{"formula": "Ru(0001) surface covered by a quarter monolayer of oxygen on hcp sites in a (2×2) pattern", "case": "reaction Hf(NEtMe)4 → Hf(NEtMe)3* + NEtMe* (Hf(NEtMe)4 = tetrakis(ethylmethylamido)hafnium), 1.01 nm² cell", "xc": "r2SCAN+rVV10", "remark": "not checked against measurements", "reaction energy with the products still adsorbed and the surface annealed, referenced to the separated reactants [eV]": -3.16}
{"formula": "Si0.5Ge0.5(100)-(2×1) with one Cl per dimer atom", "case": "etch step (*Ge)(*GeCl)(*Si)SiCl + HCl(g) → (*Ge)(*GeCl)SiCl2 + *SiH (HCl breaking the Si-Si back bond), 1.22 nm² cell", "xc": "r2SCAN+rVV10", "remark": "one random arrangement of the alloy", "new silicon–chlorine bond length in the product [Å]": 2.05, "new silicon–hydrogen bond length in the product [Å]": 1.49}
{"formula": "gas-phase dissociative ionization e⁻ + TeHMe → TeH⁺ + CH3 + 2 e⁻", "xc": "B2GP-PLYP-D3(BJ)//ωB97X-D3(BJ)", "remark": "not checked against measurements", "thermodynamic energy threshold E_thr at 0 K [eV]": 11.12}
{"formula": "polar orthorhombic Hf0.5Zr0.5O2 (space group Pca2_1) with 6.25% of the cations replaced by Al and 6.25% by Ta", "case": "stress-free, one quasi-random Hf14Zr14Al2Ta2O64 cell, uniform polarization reversal with the polar and spacer layers swapping roles", "xc": "r2SCAN+rVV10", "mean anion shift relative to the cation sublattice [Å]": 0.507, "effective charge of an anion over its travel [e]": -1.96}
{"formula": "the aqueous conversion of [In(C2H3O2)2(H2O)4]⁺ (octahedral, singlet, ligand bound by 2 carboxyl O) to [In(C2H3O2)2(H2O)3]⁺ (pentagonal bipyramidal, singlet, ligand bound by 4 carboxyl O)", "case": "balanced by liquid water; ligand, in any protonation state: acetate", "xc": "PBE0-D3(BJ)/SMD//B3LYP-D4 with no outer waters", "remark": "not checked against measurements", "standard-state Gibbs free energy change (25 °C) [kJ mol⁻¹]": -5.8}
{"formula": "the gas-phase dissociative electron attachment e⁻ + SiH2(nPr) → SiH(nPr) + H⁻", "xc": "PBE0-D3(BJ)//ωB97X-D3(BJ)", "remark": "not checked against measurements", "thermodynamic energy threshold E_thr at 0 K [eV]": 2.35}
{"formula": "amorphous InGaZnO4 (cooled at 3 K/ps)", "case": "O atom (bonded to 1 In, 1 Ga and 2 Zn at 1.92 to 2.31 Å), defect-free, quenched sample 2", "xc": "LAK on r2SCAN geometries", "remark": "such values missed their lab check; a learned potential made the glass", "¹⁷O quadrupolar coupling constant C_Q [MHz]": 1.66}
{"formula": "isolated neutral B–Bi atom pair", "case": "lowest electronic state found, relative to the separate atoms", "xc": "scalar-relativistic ωB97M-V", "remark": "not checked against measurements; lacks spin-orbit coupling, which matters here", "pair potential V(r) at r = 1.4 Å [eV]": 8.761, "pair potential V(r) at r = 1.5 Å [eV]": 4.679, "pair potential V(r) at r = 1.6 Å [eV]": 2.021, "pair potential V(r) at r = 1.8 Å [eV]": -0.618, "pair potential V(r) at r = 2 Å [eV]": -1.786}
{"formula": "Si-terminated fluorite NiSi2(111) under a graphene monolayer", "case": "cut with its top layer 0.78 Å above the next (Ni) layer, 151 Å² surface cell", "xc": "LAK + Boltzmann transport", "remark": "the same calculation in r2SCAN missed its lab check on pure metals", "non-specularity 1 − p of electron scattering (0 if specular)": 0.510, "thickness-normalised excess resistivity Δρ·d for one surface of a thick film [μΩ cm nm]": 15.99}
{"formula": "tetragonal molybdenum silicide (MoSi2)", "sg": "#139", "case": "silicon atoms randomly occupying molybdenum lattice sites, 5.8 per 100 lattice sites, or 17% of the Mo sites", "xc": "PBEsol", "typical Mo–Mo nearest-neighbor distance [Å]": 3.17, "typical distance d(Mo–Si) to the closest Si atom [Å]": 2.57, "typical Si–Si nearest-neighbor distance [Å]": 2.53}
{"formula": "gaseous Rh(CO)(PH3)⁻", "case": "anion of: carbonyl(phosphine)rhodium", "xc": "ωB97M-V//ωB97X-D3(BJ)", "ground-state spin multiplicity (2S + 1)": 1}
{"formula": "β-Si3N4(0001) with 6.0 NH2 and 6.0 NH per nm²", "case": "band of the antisymmetric N-H stretch of hydrogen-bonded NH2 bonded to two Si (one mode per cell) at the reacting site after the step N-MoF5* + NH3 → N-MoF4(NH2)* + HF (earlier: MoF6 binds at N-H and loses F as HF; one surface proton had also moved), 1.5 nm² cell", "xc": "rev-vdW-DF2", "remark": "such values missed their lab check in r2SCAN+rVV10; the product may have lower forms", "band position (harmonic approximation) [cm⁻¹]": 2964}